Relaxed structures from a DFT study of Pb on Al's site in GaAlSb2 (P-4m2)

They can include metastable forms and reference structures, such as a clean host or a free molecule. Learned potentials proposed many of the starting structures, and made any amorphous part.

A periodic cell (Al11Ga12PbSb24, charge +1), relaxed in r2SCAN+rVV10 with forces of up to 0.11 eV/Å left:
48
Lattice="-4.3383 -8.6766 -6.1288 4.3383 -8.6766 6.1288 -8.6766 4.3383 6.1288" pbc="T T T"
Al -6.533 -6.519 -3.041
Sb -2.183 -13.012 -1.535
Sb -6.497 -8.681 -1.512
Sb -6.479 -4.343 -1.536
Sb -2.158 -8.811 -1.387
Sb -2.154 -4.194 -1.391
Ga -4.333 -13.016 0.01
Ga -8.659 -8.679 0.019
Ga -8.653 -4.392 -0.026
Ga -4.373 -8.684 0.059
Ga -4.37 -4.338 0.055
Sb -0.147 -15.197 1.388
Sb -8.47 -2.166 1.396
Sb -4.331 -10.866 1.546
Sb 0.002 -10.865 1.535
Sb -8.656 -6.516 1.54
Sb -4.323 -6.509 1.549
Sb 0.019 -6.512 1.546
Sb -4.306 -2.157 1.544
Sb 0.007 -2.162 1.537
Pb -10.824 -2.159 3.048
Al -6.502 -10.849 3.073
Al -2.163 -10.841 3.078
Al -10.835 -6.524 3.056
Al -6.492 -6.505 3.082
Al -2.149 -6.495 3.08
Al -6.441 -2.162 3.121
Al -2.148 -2.175 3.092
Sb -6.493 -13.016 4.602
Sb -6.496 -8.681 4.599
Sb -2.138 -8.669 4.598
Sb 2.152 -8.669 4.589
Sb -6.483 -4.346 4.619
Sb -2.158 -4.34 4.62
Sb -6.485 0.017 4.621
Ga 0.009 -8.675 6.146
Ga -8.679 -8.64 6.083
Ga -4.318 -8.627 6.095
Ga -4.319 -4.34 6.148
Ga -8.613 -4.342 6.177
Ga -8.612 -0.008 6.18
Sb -4.324 -6.507 7.664
Sb -0.004 -6.506 7.655
Sb -4.324 -2.171 7.657
Al -6.5 -6.479 9.18
Al -2.162 -6.506 9.204
Al -6.485 -2.162 9.199
Ga -4.342 -4.394 12.205

A periodic cell (Al11Ga12PbSb24, charge -1), relaxed in r2SCAN+rVV10:
48
Lattice="-4.3383 -8.6766 -6.1288 4.3383 -8.6766 6.1288 -8.6766 4.3383 6.1288" pbc="T T T"
Al -6.351 -6.539 -3.18
Al -2.153 -10.914 -3.035
Sb -6.532 -4.405 -1.587
Sb -2.159 -13.063 -1.506
Sb -6.552 -8.652 -1.542
Sb -2.283 -8.906 -1.384
Sb -2.275 -4.14 -1.427
Ga -8.722 -4.389 -0.128
Ga -4.443 -4.313 0.041
Ga -0.064 -4.196 0.038
Ga -0.04 -17.246 0.086
Ga -0.024 -13.157 0.107
Ga -0.058 -8.811 0.064
Ga -4.452 -8.708 0.076
Sb -8.518 -2.154 1.221
Sb -0.014 -6.498 1.436
Sb -8.715 -6.488 1.488
Sb -4.359 -6.501 1.537
Sb -4.284 -2.134 1.527
Sb -4.39 -10.884 1.566
Sb 0.005 -10.935 1.58
Sb 0.03 -2.097 1.587
Sb 0.326 -15.216 1.701
Al -6.553 -6.507 3.042
Al -2.138 -6.477 3.018
Al 2.131 -6.5 3.03
Al -6.485 -2.142 2.971
Al -6.569 -10.864 3.073
Al -2.188 -10.861 3.082
Al -2.14 -2.163 3.095
Pb -9.518 -2.191 3.95
Sb -2.146 -8.64 4.538
Sb -6.607 -13.048 4.575
Sb -6.591 -8.668 4.576
Sb 2.179 -8.633 4.594
Sb -6.577 -4.33 4.565
Sb -2.192 -4.343 4.602
Sb -6.582 0.031 4.561
Ga -4.358 -8.615 5.987
Ga 0 -8.657 6.101
Ga -0.013 -4.351 6.123
Ga -4.397 -4.334 6.096
Ga -4.402 0.025 6.086
Sb -4.361 -6.516 7.604
Sb 0.05 -6.513 7.649
Sb -4.374 -2.155 7.606
Al -2.169 -6.5 9.135
Al -6.497 -6.451 9.199

A periodic cell (Al11Ga12PbSb24, atomic moments summing to 0.5 μB), relaxed in r2SCAN+rVV10:
48
Lattice="-4.3383 -8.6766 -6.1288 4.3383 -8.6766 6.1288 -8.6766 4.3383 6.1288" pbc="T T T"
Al -6.507 -6.537 -3.081
Sb -6.463 -4.369 -1.561
Sb -2.184 -13.015 -1.539
Sb -6.499 -8.674 -1.506
Sb -2.165 -8.843 -1.356
Sb -2.15 -4.12 -1.328
Ga -8.639 -4.401 -0.064
Ga -4.333 -13.02 0.011
Ga -0.021 -13 -0.029
Ga -8.676 -8.677 0.007
Ga -4.371 -8.702 0.069
Ga 0.042 -8.706 0.07
Ga -4.373 -4.312 0.067
Ga 0.059 -4.29 0.089
Sb -8.399 -2.171 1.306
Sb -0.117 -15.207 1.389
Sb -8.663 -6.513 1.531
Sb -4.325 -6.506 1.542
Sb 0.041 -6.499 1.529
Sb -4.352 -10.876 1.563
Sb 0.005 -10.884 1.558
Sb -4.304 -2.148 1.576
Sb 0.035 -2.125 1.582
Al -6.523 -10.868 3.084
Al -2.171 -10.845 3.083
Al 2.165 -10.823 3.079
Al -10.816 -6.512 3.092
Al -6.498 -6.513 3.073
Al -2.131 -6.481 3.051
Al -6.464 -2.16 3.108
Al -2.135 -2.169 3.106
Pb -10.741 -2.137 3.071
Sb -6.511 -13.043 4.599
Sb -6.516 -8.686 4.596
Sb 2.154 -8.668 4.585
Sb -2.128 -8.648 4.57
Sb -6.511 -4.351 4.613
Sb -2.163 -4.342 4.62
Sb -6.515 0.02 4.617
Ga 0.009 -8.685 6.142
Ga -4.309 -8.628 6.056
Ga -4.339 -4.348 6.136
Sb -4.331 -2.175 7.645
Sb -4.354 -6.52 7.651
Sb -0.011 -6.516 7.652
Al -2.182 -6.516 9.179
Al -6.482 -2.161 9.209
Ga -4.354 -4.382 12.215

A periodic cell (Al11Ga12PbSb24, charge -1), relaxed in r2SCAN+rVV10:
48
Lattice="-4.3383 -8.6766 -6.1288 4.3383 -8.6766 6.1288 -8.6766 4.3383 6.1288" pbc="T T T"
Al -6.423 -6.553 -3.128
Al -2.18 -10.835 -2.992
Sb -6.495 -4.414 -1.597
Sb -2.204 -13.015 -1.508
Sb -6.525 -8.65 -1.5
Sb -2.223 -4.246 -1.457
Sb -2.239 -8.727 -1.432
Ga -8.698 -4.424 -0.075
Ga -4.366 -13.002 0.031
Ga -0.041 -13.006 0.021
Ga -0.059 -8.7 0.047
Ga -4.394 -4.288 0.034
Ga -0.034 -4.25 0.003
Ga -4.391 -8.666 0.072
Sb -7.779 -2.138 0.807
Sb 0.068 -15.197 1.473
Sb -8.717 -6.499 1.55
Sb -4.345 -6.466 1.541
Sb 0.029 -6.454 1.462
Sb -0.026 -10.85 1.574
Sb -4.36 -10.84 1.571
Sb -4.264 -2.133 1.582
Sb 0.035 -2.124 1.557
Pb -10.286 -2.166 2.829
Al -2.116 -6.416 3.004
Al -6.538 -10.84 3.08
Al -2.196 -10.826 3.133
Al 2.134 -10.806 3.122
Al -6.528 -6.475 3.059
Al 2.153 -6.482 3.061
Al -6.459 -2.142 3.091
Al -2.107 -2.137 3.107
Sb -2.168 -8.56 4.534
Sb -6.546 -13.039 4.567
Sb -6.568 -8.645 4.582
Sb 2.13 -8.633 4.612
Sb -6.576 -4.322 4.618
Sb -2.187 -4.309 4.617
Sb -6.547 0.042 4.596
Ga -0.044 -8.664 6.139
Ga 4.316 -8.667 6.107
Ga -4.379 -8.548 6.062
Ga -4.386 -4.31 6.125
Ga -4.38 0.028 6.134
Sb -4.356 -2.147 7.641
Sb -4.392 -6.462 7.67
Sb 0.018 -6.505 7.654
Al -2.175 -6.505 9.149

A periodic cell (Al23Ga24PbSb48, charge +1), relaxed in r2SCAN+rVV10:
96
Lattice="8.6766 0 -12.2576 4.3383 13.0149 -6.1288 8.6766 4.3383 12.2576" pbc="T T T"
Sb 10.847 8.672 -13.788
Sb 10.837 13.004 -13.786
Sb 15.184 12.856 -13.66
Ga 13.011 8.677 -12.268
Ga 12.965 13.006 -12.22
Sb 8.509 2.164 -10.868
Sb 8.667 6.516 -10.742
Sb 13.02 6.515 -10.737
Sb 8.678 10.842 -10.742
Sb 13.015 10.826 -10.724
Sb 17.349 15.182 -10.728
Pb 10.845 2.176 -9.2
Al 10.841 6.556 -9.224
Al 10.843 10.847 -9.202
Al 15.188 10.844 -9.19
Al 15.184 15.183 -9.182
Sb 6.5 4.345 -7.66
Sb 6.508 8.679 -7.657
Sb 10.85 8.694 -7.651
Sb 15.188 8.677 -7.651
Sb 6.511 13.008 -7.675
Sb 10.867 13.015 -7.673
Sb 15.192 13.011 -7.653
Sb 10.847 4.499 -7.533
Ga 8.688 12.963 -6.178
Ga 4.336 4.334 -6.128
Ga 8.628 4.345 -6.093
Ga 13.068 4.347 -6.093
Ga 8.676 8.671 -6.141
Ga 13.023 8.68 -6.134
Ga 13.023 13.016 -6.135
Ga 17.36 13.012 -6.131
Sb 4.339 2.166 -4.612
Sb 8.679 2.169 -4.597
Sb 4.339 6.504 -4.613
Sb 8.672 6.523 -4.594
Sb 13.023 6.524 -4.593
Sb 4.334 10.834 -4.614
Sb 8.683 10.835 -4.611
Sb 17.35 10.844 -4.614
Sb 13.012 10.851 -4.617
Sb 13.036 15.183 -4.612
Sb 17.36 15.18 -4.611
Al 6.5 2.172 -3.071
Al 6.501 6.511 -3.069
Al 10.847 6.51 -3.062
Al 15.195 6.514 -3.065
Al 6.506 10.801 -3.094
Al 10.852 10.839 -3.069
Al 15.18 10.859 -3.082
Al 15.199 15.186 -3.065
Al 19.522 15.176 -3.07
Al 10.9 15.184 -3.037
Sb 2.168 4.34 -1.548
Sb 6.527 4.342 -1.539
Sb 10.848 4.341 -1.526
Sb 15.164 4.331 -1.548
Sb 6.508 8.663 -1.519
Sb 10.844 8.678 -1.523
Sb 15.168 8.692 -1.544
Sb 10.861 13.004 -1.523
Sb 15.187 13.016 -1.532
Ga 8.684 4.339 0
Ga 13.014 4.333 0
Ga 4.343 4.389 -0.049
Ga 8.68 8.672 0
Ga 13.014 8.677 -0.002
Ga 17.345 8.725 -0.048
Ga 8.729 13.004 0.04
Ga 13.03 13.01 0
Ga 17.355 13.02 -0.013
Ga 17.349 17.35 0
Sb 4.509 2.169 1.391
Sb 8.672 6.505 1.52
Sb 12.989 6.506 1.514
Sb 8.688 10.827 1.54
Sb 13.014 10.842 1.52
Sb 13.012 15.178 1.516
Al 15.184 15.174 3.049
Al 6.51 6.517 3.062
Al 10.833 6.505 3.067
Al 15.13 6.505 3.084
Al 10.857 10.838 3.074
Al 15.179 10.852 3.059
Al 10.848 15.171 3.056
Sb 10.849 4.337 4.602
Sb 6.523 4.35 4.604
Sb 10.85 8.67 4.606
Sb 10.846 13.011 4.602
Ga 8.69 4.334 6.132
Ga 8.682 8.676 6.126
Ga 13.016 13.005 6.118
Ga 13.006 17.298 6.074
Sb 8.677 6.507 7.645
Al 10.845 6.504 9.178
Al 10.844 10.851 9.177

A periodic cell (Al23Ga24PbSb48, charge -1), relaxed in r2SCAN+rVV10:
96
Lattice="8.6766 0 -12.2576 4.3383 13.0149 -6.1288 8.6766 4.3383 12.2576" pbc="T T T"
Al 10.9 10.839 -15.32
Sb 10.854 8.669 -13.778
Sb 10.862 13.011 -13.781
Sb 15.164 12.971 -13.733
Ga 8.68 8.662 -12.251
Ga 13.035 8.656 -12.269
Ga 8.692 13.012 -12.258
Ga 13.016 13.011 -12.234
Sb 8.592 2.167 -10.763
Sb 13.053 10.817 -10.763
Sb 17.343 15.171 -10.75
Sb 8.696 6.49 -10.731
Sb 12.994 6.518 -10.713
Sb 8.688 10.838 -10.739
Al 10.899 10.81 -9.254
Al 6.526 6.501 -9.195
Al 10.84 6.506 -9.15
Al 15.192 10.84 -9.183
Sb 6.52 4.334 -7.65
Sb 6.526 8.676 -7.661
Sb 10.864 8.697 -7.666
Sb 6.475 13.003 -7.655
Sb 10.865 12.951 -7.721
Sb 10.833 4.368 -7.609
Sb 15.186 8.668 -7.647
Sb 15.184 13.015 -7.649
Ga 8.681 12.923 -6.196
Ga 4.356 4.333 -6.121
Ga 8.681 4.33 -6.112
Ga 12.988 4.359 -6.104
Ga 4.354 8.683 -6.138
Ga 8.704 8.684 -6.146
Ga 13.016 8.677 -6.121
Ga 12.995 13.037 -6.139
Ga 17.367 13.016 -6.145
Sb 4.363 2.163 -4.598
Sb 8.671 2.167 -4.591
Sb 4.355 6.515 -4.614
Sb 8.716 6.524 -4.638
Sb 13.037 6.52 -4.582
Sb 8.665 10.825 -4.591
Sb 4.377 10.852 -4.612
Sb 13.014 10.86 -4.621
Sb 17.365 10.851 -4.617
Sb 13.107 15.182 -4.573
Sb 17.43 15.181 -4.617
Al 2.19 2.164 -3.06
Al 10.85 2.169 -3.064
Al 2.179 6.507 -3.073
Al 6.565 6.545 -3.126
Al 10.856 6.51 -3.059
Al 15.211 6.517 -3.062
Al 10.848 10.845 -3.073
Al 15.182 10.86 -3.088
Al 15.282 15.181 -3.073
Al 6.515 2.17 -3.031
Al 6.514 10.839 -3.025
Al 10.936 15.184 -3.021
Sb 15.172 4.324 -1.556
Sb 6.533 4.405 -1.591
Sb 2.145 4.342 -1.529
Sb 10.843 4.338 -1.519
Sb 6.521 8.655 -1.532
Sb 10.841 8.68 -1.52
Sb 15.175 8.697 -1.545
Sb 10.822 13.001 -1.512
Sb 15.196 13.014 -1.528
Ga 4.349 4.429 -0.07
Ga 8.66 4.318 -0.003
Ga 13.021 4.337 -0.011
Ga 17.309 4.349 -0.009
Ga 8.675 8.669 0.01
Ga 13.015 8.67 -0.005
Ga 17.319 8.661 -0.008
Ga 8.648 12.976 0.016
Ga 13.008 13.003 -0.018
Sb 5.208 2.169 0.901
Sb 8.667 6.493 1.521
Sb 12.993 6.501 1.521
Sb 13.036 10.839 1.519
Sb 13.018 15.173 1.504
Sb 8.697 10.824 1.552
Pb 2.637 2.163 2.729
Al 10.838 15.172 3.035
Al 6.501 6.499 3.063
Al 10.83 6.499 3.061
Al 15.158 6.504 3.063
Al 10.874 10.829 3.071
Al 15.185 15.181 3.051
Sb 6.488 4.344 4.628
Sb 10.864 4.333 4.606
Sb 10.863 8.663 4.613
Sb 10.862 13.013 4.591
Ga 8.681 4.337 6.119
Ga 8.685 8.674 6.125
Sb 8.702 6.505 7.65

A periodic cell (Al23Ga24PbSb48, atomic moments summing to 0.5 μB), relaxed in r2SCAN+rVV10:
96
Lattice="8.6766 0 -12.2576 4.3383 13.0149 -6.1288 8.6766 4.3383 12.2576" pbc="T T T"
Al 10.866 10.84 -15.318
Sb 10.853 8.672 -13.778
Sb 10.858 13.012 -13.781
Sb 15.189 12.813 -13.633
Ga 8.683 8.676 -12.257
Ga 13.019 8.673 -12.252
Ga 8.687 13.014 -12.26
Ga 12.989 12.989 -12.209
Sb 8.477 2.171 -10.88
Sb 8.684 6.51 -10.731
Sb 13.014 6.504 -10.733
Sb 8.678 10.846 -10.738
Sb 13.011 10.819 -10.709
Sb 17.347 15.178 -10.736
Pb 10.872 2.183 -9.198
Al 6.514 6.51 -9.192
Al 10.85 6.568 -9.195
Al 6.51 10.843 -9.197
Al 10.846 10.849 -9.197
Al 15.188 10.844 -9.181
Sb 6.515 4.34 -7.651
Sb 6.515 8.678 -7.651
Sb 6.514 13.012 -7.658
Sb 10.875 13.014 -7.684
Sb 10.851 8.713 -7.642
Sb 15.187 8.675 -7.642
Sb 15.191 13.017 -7.649
Sb 10.854 4.552 -7.497
Ga 8.71 12.978 -6.178
Ga 4.351 4.334 -6.12
Ga 8.649 4.364 -6.083
Ga 13.057 4.365 -6.075
Ga 4.348 8.676 -6.127
Ga 8.684 8.681 -6.128
Ga 13.019 8.677 -6.119
Ga 13.02 13.025 -6.133
Ga 17.361 13.014 -6.129
Sb 4.35 2.165 -4.605
Sb 8.682 2.171 -4.603
Sb 4.343 6.508 -4.606
Sb 8.672 6.537 -4.581
Sb 13.041 6.532 -4.563
Sb 4.35 10.848 -4.608
Sb 17.352 10.848 -4.606
Sb 8.682 10.851 -4.604
Sb 13.007 10.859 -4.615
Sb 13.068 15.187 -4.6
Sb 17.383 15.182 -4.606
Al 2.18 2.167 -3.068
Al 6.515 2.175 -3.068
Al 10.847 2.172 -3.058
Al 6.51 6.522 -3.065
Al 10.851 6.513 -3.054
Al 6.515 10.797 -3.069
Al 10.848 10.847 -3.061
Al 15.172 10.871 -3.083
Al 10.913 15.186 -3.055
Al 15.226 15.189 -3.059
Al 15.209 6.526 -3.041
Sb 15.167 4.323 -1.551
Sb 6.54 4.354 -1.556
Sb 2.176 4.341 -1.532
Sb 10.851 4.341 -1.518
Sb 6.51 8.657 -1.508
Sb 10.845 8.682 -1.514
Sb 15.169 8.713 -1.541
Sb 10.846 13.014 -1.519
Sb 15.191 13.021 -1.52
Ga 4.373 4.378 -0.053
Ga 8.683 4.339 0.005
Ga 13.02 4.337 0.003
Ga 8.679 8.677 0.014
Ga 13.016 8.678 0.008
Ga 17.337 8.716 -0.041
Ga 13.019 13.012 -0.001
Ga 8.712 12.981 0.051
Sb 4.57 2.171 1.36
Sb 8.662 6.505 1.528
Sb 12.974 6.506 1.527
Sb 13.022 10.846 1.528
Sb 13.016 15.18 1.521
Sb 8.702 10.822 1.568
Al 6.5 6.511 3.07
Al 10.819 6.507 3.074
Al 15.132 6.507 3.069
Al 10.871 10.832 3.094
Al 10.839 15.17 3.05
Sb 6.511 4.342 4.611
Sb 10.852 4.34 4.613
Sb 10.857 8.667 4.627
Sb 10.854 13.015 4.611
Ga 8.681 4.336 6.133
Ga 8.681 8.674 6.137
Ga 12.995 17.322 6.082
Sb 8.685 6.505 7.657
Al 10.848 10.847 9.187

A periodic cell (Al11Ga12PbSb24, charge +1), relaxed in HSE06:
48
Lattice="-4.3383 -8.6766 -6.1288 4.3383 -8.6766 6.1288 -8.6766 4.3383 6.1288" pbc="T T T"
Al -6.531 -6.521 -3.042
Sb -2.181 -13.015 -1.537
Sb -6.498 -8.682 -1.516
Sb -6.48 -4.346 -1.541
Sb -2.155 -8.807 -1.401
Sb -2.148 -4.203 -1.402
Ga -4.334 -13.014 0.013
Ga -8.663 -8.678 0.02
Ga -8.656 -4.387 -0.027
Ga -4.371 -8.681 0.055
Ga -4.367 -4.338 0.054
Sb -0.136 -15.194 1.399
Sb -8.505 -2.167 1.415
Sb -4.33 -10.861 1.549
Sb 0.006 -10.862 1.541
Sb -8.652 -6.511 1.541
Sb 0.022 -6.509 1.549
Sb -4.305 -2.158 1.549
Sb 0.013 -2.16 1.546
Sb -4.323 -6.508 1.552
Al -6.502 -10.85 3.072
Al -2.161 -10.842 3.077
Al -10.828 -6.529 3.056
Al -6.491 -6.505 3.084
Al -2.148 -6.495 3.077
Pb -10.83 -2.172 3.054
Al -6.449 -2.164 3.111
Al -2.146 -2.174 3.091
Sb -6.495 -13.016 4.597
Sb -6.495 -8.683 4.597
Sb -2.139 -8.667 4.589
Sb 2.157 -8.672 4.59
Sb -6.486 -4.342 4.613
Sb -2.159 -4.34 4.614
Sb -6.488 0.011 4.611
Ga 0.008 -8.675 6.145
Ga -8.678 -8.636 6.087
Ga -4.317 -8.63 6.097
Ga -4.322 -4.337 6.146
Ga -8.677 4.284 6.086
Ga -8.616 -4.34 6.18
Ga -8.611 -0.002 6.182
Sb -4.324 -6.507 7.665
Sb -0.002 -6.507 7.658
Sb -4.325 -2.17 7.662
Al -6.497 -6.479 9.181
Al -2.16 -6.508 9.201
Al -6.484 -2.165 9.202

A periodic cell (Al11Ga12PbSb24, net moment 1 μB), relaxed in HSE06:
48
Lattice="-4.3383 -8.6766 -6.1288 4.3383 -8.6766 6.1288 -8.6766 4.3383 6.1288" pbc="T T T"
Al -6.505 -6.536 -3.08
Sb -6.461 -4.368 -1.567
Sb -2.187 -13.017 -1.546
Sb -6.503 -8.676 -1.512
Sb -2.164 -8.842 -1.362
Sb -2.153 -4.122 -1.335
Ga -8.641 -4.399 -0.066
Ga -4.333 -13.022 0.015
Ga -0.023 -12.997 -0.03
Ga -8.677 -8.679 0.011
Ga -4.373 -8.699 0.066
Ga 0.041 -8.708 0.074
Ga -4.373 -4.314 0.071
Ga 0.057 -4.287 0.086
Sb -8.396 -2.174 1.315
Sb -0.117 -15.204 1.393
Sb -8.664 -6.51 1.534
Sb 0.04 -6.496 1.532
Sb -4.353 -10.873 1.567
Sb 0.008 -10.886 1.567
Sb -4.322 -6.508 1.551
Sb -4.305 -2.145 1.58
Sb 0.038 -2.127 1.591
Al -6.521 -10.868 3.085
Al -2.171 -10.846 3.08
Al 2.167 -10.823 3.08
Al -10.814 -6.512 3.093
Al -6.498 -6.514 3.07
Al -2.128 -6.48 3.052
Al -6.461 -2.16 3.11
Al -2.136 -2.17 3.103
Pb -10.741 -2.137 3.069
Sb -6.514 -13.045 4.592
Sb -6.515 -8.684 4.59
Sb 2.156 -8.666 4.579
Sb -2.131 -8.649 4.563
Sb -6.514 -4.353 4.606
Sb -2.162 -4.34 4.614
Sb -6.513 0.021 4.611
Ga 0.007 -8.682 6.14
Ga -4.31 -8.63 6.06
Ga -4.341 -4.346 6.134
Sb -4.355 -6.517 7.654
Sb -0.008 -6.518 7.66
Sb -4.329 -2.177 7.653
Al -2.182 -6.516 9.176
Al -6.482 -2.161 9.206
Ga -4.355 -4.384 12.219

A periodic cell (Al11Ga12PbSb24, charge -1), relaxed in HSE06:
48
Lattice="-4.3383 -8.6766 -6.1288 4.3383 -8.6766 6.1288 -8.6766 4.3383 6.1288" pbc="T T T"
Al -6.438 -6.547 -3.124
Al -2.178 -10.832 -2.994
Sb -6.498 -4.409 -1.597
Sb -2.199 -13.014 -1.516
Sb -6.513 -8.652 -1.508
Sb -2.222 -4.244 -1.458
Sb -2.239 -8.73 -1.43
Ga -8.697 -4.418 -0.08
Ga -4.364 -13.003 0.027
Ga -0.041 -13.012 0.022
Ga -0.055 -8.698 0.045
Ga -4.397 -4.28 0.031
Ga -0.032 -4.249 0.003
Ga -4.388 -8.667 0.077
Sb -7.778 -2.14 0.812
Sb 0.052 -15.197 1.487
Sb -4.344 -6.459 1.541
Sb 0.029 -6.454 1.469
Sb -0.032 -10.852 1.573
Sb -4.358 -10.846 1.576
Sb -8.713 -6.496 1.551
Sb -4.268 -2.135 1.589
Sb 0.038 -2.118 1.557
Pb -10.299 -2.16 2.833
Al -2.118 -6.423 3.009
Al -6.538 -10.84 3.078
Al -2.196 -10.825 3.137
Al 2.133 -10.815 3.114
Al -6.525 -6.473 3.059
Al 2.154 -6.487 3.066
Al -6.461 -2.138 3.087
Al -2.106 -2.137 3.102
Sb -2.167 -8.564 4.538
Sb -6.547 -13.036 4.565
Sb -6.572 -8.646 4.577
Sb 2.131 -8.645 4.603
Sb -6.569 -4.317 4.612
Sb -2.188 -4.309 4.611
Sb -6.544 0.04 4.598
Ga -0.042 -8.67 6.137
Ga 4.314 -8.66 6.107
Ga -4.378 -8.556 6.057
Ga -4.384 -4.312 6.127
Ga -4.371 0.031 6.13
Sb -4.358 -2.143 7.645
Sb -4.386 -6.47 7.672
Sb 0.009 -6.506 7.652
Al -2.176 -6.505 9.154

A periodic cell (Al11Ga12PbSb24, charge +1), relaxed in DD-RSH-CAM:
48
Lattice="-4.3383 -8.6766 -6.1288 4.3383 -8.6766 6.1288 -8.6766 4.3383 6.1288" pbc="T T T"
Al -6.534 -6.521 -3.041
Sb -2.182 -13.015 -1.544
Sb -6.499 -8.682 -1.522
Sb -6.479 -4.345 -1.548
Sb -2.155 -8.815 -1.4
Sb -2.149 -4.194 -1.402
Ga -4.334 -13.015 0.013
Ga -8.663 -8.678 0.02
Ga -8.656 -4.39 -0.029
Ga -4.374 -8.681 0.057
Ga -4.37 -4.338 0.056
Sb -0.146 -15.194 1.398
Sb -8.493 -2.167 1.414
Sb 0.005 -10.863 1.548
Sb -8.652 -6.511 1.548
Sb -4.33 -10.862 1.555
Sb -4.322 -6.509 1.559
Sb 0.021 -6.51 1.556
Sb -4.304 -2.157 1.554
Sb 0.012 -2.16 1.553
Al -6.502 -10.85 3.071
Al -2.162 -10.841 3.077
Al -10.829 -6.53 3.055
Al -6.491 -6.506 3.084
Al -2.148 -6.495 3.078
Pb -10.829 -2.172 3.052
Al -6.446 -2.164 3.113
Al -2.146 -2.175 3.091
Sb -6.494 -13.016 4.59
Sb -6.495 -8.683 4.59
Sb -2.138 -8.667 4.583
Sb 2.156 -8.671 4.583
Sb -6.486 -4.343 4.607
Sb -2.159 -4.34 4.609
Sb -6.487 0.012 4.605
Ga 0.008 -8.675 6.145
Ga -8.679 -8.634 6.085
Ga -4.317 -8.627 6.096
Ga -4.322 -4.338 6.147
Ga -8.677 4.281 6.084
Ga -8.613 -4.341 6.182
Ga -8.609 -0.003 6.184
Sb -4.324 -6.507 7.672
Sb -0.003 -6.507 7.664
Sb -4.325 -2.17 7.667
Al -6.498 -6.477 9.18
Al -2.16 -6.507 9.201
Al -6.484 -2.164 9.201

A periodic cell (Al11Ga12PbSb24, net moment 1 μB), relaxed in DD-RSH-CAM:
48
Lattice="-4.3383 -8.6766 -6.1288 4.3383 -8.6766 6.1288 -8.6766 4.3383 6.1288" pbc="T T T"
Al -6.511 -6.534 -3.081
Sb -6.466 -4.369 -1.57
Sb -2.183 -13.019 -1.549
Sb -6.499 -8.674 -1.519
Sb -2.165 -8.855 -1.364
Sb -2.157 -4.118 -1.345
Ga -8.642 -4.398 -0.061
Ga -4.333 -13.019 0.015
Ga -0.019 -12.998 -0.029
Ga -8.675 -8.675 0.01
Ga -4.373 -8.7 0.067
Ga 0.042 -8.705 0.07
Ga -4.374 -4.314 0.067
Ga 0.054 -4.29 0.079
Sb -8.41 -2.176 1.33
Sb -0.128 -15.206 1.397
Sb -8.661 -6.509 1.542
Sb 0.039 -6.496 1.533
Sb -4.348 -10.871 1.574
Sb 0.01 -10.884 1.566
Sb -4.321 -6.506 1.552
Sb -4.298 -2.148 1.583
Sb 0.038 -2.13 1.589
Al -6.519 -10.864 3.083
Al -2.166 -10.846 3.082
Al 2.168 -10.821 3.077
Al -10.815 -6.517 3.09
Al -6.494 -6.511 3.073
Al -2.128 -6.482 3.051
Al -6.456 -2.158 3.101
Al -2.131 -2.169 3.102
Pb -10.757 -2.144 3.078
Sb -6.509 -13.038 4.588
Sb -6.512 -8.684 4.587
Sb 2.157 -8.667 4.576
Sb -2.131 -8.648 4.56
Sb -6.511 -4.345 4.6
Sb -2.163 -4.341 4.609
Sb -6.512 0.016 4.607
Ga 0.007 -8.684 6.141
Ga -4.309 -8.633 6.065
Ga -4.341 -4.347 6.136
Sb -4.35 -6.52 7.662
Sb -0.013 -6.515 7.662
Sb -4.332 -2.174 7.657
Al -2.179 -6.515 9.183
Al -6.484 -2.163 9.208
Ga -4.352 -4.384 12.219

A periodic cell (Al11Ga12PbSb24, charge -1), relaxed in DD-RSH-CAM:
48
Lattice="-4.3383 -8.6766 -6.1288 4.3383 -8.6766 6.1288 -8.6766 4.3383 6.1288" pbc="T T T"
Al -6.434 -6.55 -3.128
Al -2.179 -10.833 -2.991
Sb -6.5 -4.412 -1.604
Sb -2.2 -13.016 -1.52
Sb -6.515 -8.65 -1.513
Sb -2.229 -4.246 -1.467
Sb -2.244 -8.729 -1.437
Ga -8.699 -4.421 -0.081
Ga -4.365 -13.003 0.028
Ga -0.042 -13.012 0.024
Ga -0.058 -8.7 0.045
Ga -4.403 -4.278 0.033
Ga -0.036 -4.247 0
Ga -4.392 -8.666 0.079
Sb -7.765 -2.14 0.807
Sb 0.063 -15.198 1.498
Sb -4.342 -6.457 1.548
Sb 0.033 -6.453 1.469
Sb -0.036 -10.853 1.582
Sb -4.356 -10.845 1.583
Sb -8.715 -6.496 1.56
Sb -4.264 -2.135 1.598
Sb 0.039 -2.118 1.564
Pb -10.272 -2.162 2.825
Al -2.114 -6.42 3.006
Al -6.537 -10.841 3.078
Al -2.198 -10.825 3.143
Al 2.129 -10.813 3.117
Al -6.524 -6.473 3.059
Al 2.156 -6.487 3.065
Al -6.46 -2.138 3.088
Al -2.103 -2.137 3.106
Sb -2.17 -8.561 4.532
Sb -6.55 -13.037 4.558
Sb -6.575 -8.647 4.57
Sb 2.129 -8.643 4.6
Sb -6.573 -4.317 4.607
Sb -2.188 -4.311 4.606
Sb -6.546 0.041 4.592
Ga -0.047 -8.673 6.138
Ga 4.314 -8.661 6.109
Ga -4.381 -8.552 6.057
Ga -4.386 -4.313 6.125
Ga -4.373 0.033 6.13
Sb -4.356 -2.143 7.649
Sb -4.389 -6.468 7.682
Sb 0.011 -6.508 7.656
Al -2.174 -6.506 9.151
